DFT results

a free-standing (001) film of 6 cation layers cut from monoclinic (P21/c) HfO2, 2×1 cell, bare, doped with 2 Al for Hf and 1 O vacancy per 53 Å² cell, dopants in the outermost cation layer; one-shot HSE06 on r²SCAN+rVV10 orbitals and geometries (remark: the same calculation in r2SCAN+rVV10 missed its lab check); dopant segregation energy referenced to the central layers of the film (negative values favour segregation): -1.060 eV per Al